| crystal | space group | case | functional | volume [Å3/atom] |
|---|---|---|---|---|
| RhPdZnAl | P4mm | at 12 GPa | HISS | 12.8 |
| InSnSb | P3m1 | +1.5% uniaxial strain along [0001] | rev-vdW-DF2 | 30.0 |
| C1 N2 Ti1 V2 | P3m1 | - | HSE06 hybrid DFT | 9.0 |
| C1 Ta1 W1 | Cm | - | DFT (PBEsol) | 12.9 |
| stannite Cu2ZnGeS4 | I-42m | - | DFT (PBEsol) | 18.2 |
| Ru5Ag3 | Amm2 | - | HSE06 hybrid DFT | 15.2 |
| Mo3 Te8 W1 | Imm2 | (010)-plane biaxial strain: +3% | r2SCAN+rVV10 | 26.8 |
| As2 Au2 Ba1 La1 | P-3m1 | - | PET-OMat-S (machine-learned potential) | 26.3 |